Simulation summary

compound	space group	case	theory	nearest-neighbour distance d_NN of Mo (neighbour: As), charge +1 [Å]	Mo off-site displacement, q = +1 [Å]	nearest-neighbour distance d_NN of Mo (neighbour: As), charge 0 [Å]	Mo off-site displacement, q = 0 [Å]
Al₂SbAs	P4̄m2, tetragonal	substitutional Mo on the Al site, an ordered alloy	r2SCAN+rVV10	2.51	0.12	2.53	0.28